Computed values

* C occupying a lattice site of Si with additional H near the interface between a film of HfO2 and its Si(001) substrate, in the silicon, 3.2 Å away from interface 1 with HfO2, top (001) face: r2SCAN meta-GGA (remark: one site in one model; the passivant doesn't stay bonded at the defect; its depth differs with its charge; not checked against measurements) binding energy (positive = bound) relative to interstitial H located 7.9 Å into the Si, with the Fermi level at the Si valence band maximum 1.84 eV, E_bind w.r.t. interstitial H lying 7.9 Å into the Si (mid-gap Fermi energy in Si, positive for exothermic binding) 1.84 eV, binding energy E_b vs. H_i located 7.9 Å into the Si (E_F at the Si CBM, positive = bound) 1.46 eV